As vacancy in the interfacial region of pseudomorphic In0.5Ga0.5As on InP(001), 3.7 Å deep in In0.5Ga0.5As from interface 1, site coordinated by 2 Ga and 2 In by HISS (remark: one site in one model; one charge is only metastable; the same calculation in HSE06 missed its lab check) → transition level above valence band of In0.5Ga0.5As (+3/+1) -0.06 eV, transition level above valence band of In0.5Ga0.5As (+2/+1) -0.35 eV, transition level above valence band of In0.5Ga0.5As (+1/0) 1.00 eV
O vacancy in the interfacial region between Al2O3 and the As-terminated In0.5Ga0.5As(001) substrate, a-Al2O3 region, 1.8 Å from interface 1 (top face of As-terminated In0.5Ga0.5As(001) facing Al2O3), 4-fold coordinated to Al by HSE06 (remark: one site in one model; one charge is only metastable; the glass itself may hold the carrier; this method missed its lab check) → transition level above valence band of In0.5Ga0.5As (0/-1) 1.23 eV, transition level below conduction band of In0.5Ga0.5As (0/-1) -0.71 eV, transition level above valence band of amorphous Al2O3 (0/-1) 5.23 eV, transition level below conduction band of amorphous Al2O3 (0/-1) 0.20 eV, transition level above valence band of In0.5Ga0.5As (0/-2) 1.06 eV, transition level below conduction band of In0.5Ga0.5As (0/-2) -0.55 eV